## InGaZnO4 in the amorphous state, Ga atom (bonded to 4 O at 1.82 to 1.88 Å), quenched, defect-free, sample ID 3
r2SCAN with semicore states results
remark: such values missed their lab check; a learned potential made the glass; the sign means little, as η is near 1
C_Q (e²qQ/h) of ⁷¹Ga: -10.9 MHz